DFT results

When a Zn atom (bonded to 4 O; 3.64 Å from the defect) at an O vacancy (charge +2; the missing O was bonded to 1 Ga and 3 Zn; nearest metals Zn at 1.7 Å, Ga at 2.3 Å, Ga at 2.6 Å, Zn at 2.8 Å and Zn at 2.8 Å) in a-InGaZnO (In:Ga:Zn = 1:3:6) is calculated with r²SCAN (remark: such values missed their lab check; a learned potential made the glass; includes a lasting rearrangement of the glass; the sign means little, as η is near 1), the ⁶⁷Zn quadrupolar coupling constant C_Q is 30.2 MHz and the EFG tensor asymmetry is 0.90. When an H atom (neighbours Zn at 1.73 Å (which has 3 O), In at 2.06 Å (5 O); nearest O at 2.51 and 2.67 Å) at an O vacancy holding one H (charge 0; as H on metal; the missing O was bonded to 2 In and 2 Zn; nearest metals Zn at 1.9 Å, In at 2.0 Å, In at 2.0 Å, Zn at 2.3 Å and Zn at 3.1 Å) in a-InGaZnO (In:Ga:Zn = 5:1:6) is calculated with LAK on r2SCAN geometries (remark: not checked against measurements; a learned potential made the glass; it may ionize in a larger cell; this form is never the stable one in HSE06), the ¹H isotropic hyperfine coupling constant is 91 MHz, the principal ¹H hyperfine coupling constant of least magnitude is 88.0 MHz, the principal hyperfine parameter Aii of ¹H (second largest in magnitude) is 89.0 MHz and the strongest principal hyperfine coupling to the hydrogen-1 nucleus is 98.0 MHz. When the Mo/o-HfO2/Mo stack in short circuit ((001)-oriented Pca2_1 film, (110)-oriented metal) (8 cation planes thick, bcc Mo strained to fit the film, abrupt single-domain model, polarization counted from cubic fluorite, with 1 O added for each outermost cation at its top interface, at the bottom electrode) is calculated with RPBE on r2SCAN+rVV10 geometries (remark: the same calculation in r2SCAN+rVV10 missed its lab check; includes any change in the interface's bonding), the change in electron Schottky barrier height on polarization reversal (P away from minus toward the electrode) is -0.43 eV. When a Cl atom (in ClMoO2; bonded to Mo) of the adsorbed product of the step MoO2Cl2 → MoO2Cl* + Cl* on bare (111)-oriented gold surface (coverage 0.86 per nm²) is calculated with PBEsol ΔSCF on r2SCAN+rVV10 geometries (remark: not checked against measurements; the real surface's full reconstruction is left out; the product may have lower forms), the ΔBE(Cl 2p3/2) vs. Cl bonded to Mo in MoO2Cl2(g) (adsorbate-free surface work function Φ added) is -2.98 eV. When N on O's site in ZrSiO4 (I41/amd) (net spin 1 μB at charge +2 and 0 μB at charge +1, in a metastable form at charge +1) is calculated with DD-r2SCAN (remark: one charge is never the lowest (negative U); the same atoms are lower as another defect; such barriers missed their lab check, and real ones can be far lower), the classical barrier for hole capture at charge state +1 (configuration-coordinate diagram) is 0.18 eV and the activation barrier for capture of a hole at charge +1, Marcus model is 0.15 eV. When Ir-site Os impurity at the 60° dislocation (b = 1/2⟨110⟩) in cubic Ir (Fm-3m, No. 225) (Burgers vector 1/2⟨110⟩, line along ⟨110⟩, glide plane (111), one defect per 8.1 Å of line) is calculated with r2SCAN on PBEsol geometries (remark: this method missed its lab check in other metals), the dislocation binding energy Eb (Eb > 0 means attraction) is 0.07 eV. We ran r2SCAN on HSE06 geometries on the Al-Mg pair (Al_Si–Mg_Si) in beta-Si3N4 (P6_3/m, No. 176) (charge 0, spin 1/2, about C1 symmetry, nucleus: N with 2 Si at 1.73 Å and 1 Mg at 2.05 Å, with the most spin) (remark: in a test radical the isotropic part was over 25% off the all-electron value) and found that its isotropic part of the nitrogen-14 hyperfine tensor is 29.6 MHz and its ¹⁴N anisotropic hyperfine constant b (A∥ = a + 2b) is 25.2 MHz. We ran HSE06 on a Mn interstitial defect (Mn_i) in cubic ordered Mg0.125Zn0.875Se (F-43m, No. 216) (an ordered alloy) (remark: a lower state may be missing; a further charge may be stable; this method missed its lab check) and found that its maximum stable charge state, q_max is 2 e and its q_min (lowest stable charge state) is 0.00 e. We ran RPBE//rev-vdW-DF2 on the reaction MoCp2Cl2* → MoCpCl2* + (Cp)* on Mo(110) precovered with 11.4 H per nm² (1.75 nm² cell) (remark: any barrier to entering the layer is left out; DFT didn't follow the whole path) and found that its transition-state energy relative to the gas-phase reactant is 1.04 eV. We ran r2SCAN+rVV10 on the band of the C-O stretch of O bonded to C and Ir (mixed with the antisymmetric deformation of CH3 bonded to C; C-C stretch of CH bonded to two C; the lower in wavenumber of 2 such; one mode per cell) at the reacting site after the step Si-H* + Ir(acac)3 → Si-Ir(acac)2* + Hacac on H–Si(100)(2×1) with one Si–H bond per dimer atom (1.2 nm² cell) (remark: the product may have lower forms) and found that its mean length of the bonds involved in the stretch is 1.281 Å, its longitudinal Cartesian force constant between the bonded atoms is 40.3 eV/Å² and its relative contribution of the named vibration to the band is 47 %. When the Y-vacancy pair (Y_Zr–Va_O) in baddeleyite (ZrO2) (in its lowest form at each charge) is calculated with HSE06 (remark: the supercell may bias an open shell's anisotropy; not checked against measurements), the dE_f/dε for biaxial strain in the (001) plane, tension positive, q = 0 is -50 meV/% and the strain derivative of the defect formation energy under uniaxial tension along [100], charge state 0 is -28 meV/%. When an O atom (bonded to 1 Ga and 2 Zn; 3.21 Å from the defect) at interstitial H (charge -1; as a hydroxyl; nearest metals Ga at 2.5 Å, Zn at 2.5 Å, Ga at 2.5 Å, Ga at 2.7 Å and Ga at 2.8 Å) in amorphous GaZnO_x (Ga/Zn = 2/1) is calculated with HSE06 on r2SCAN geometries (remark: such values missed their lab check; a learned potential made the glass; metals trap two of the electrons), the ¹⁷O quadrupolar coupling constant C_Q is 5.44 MHz.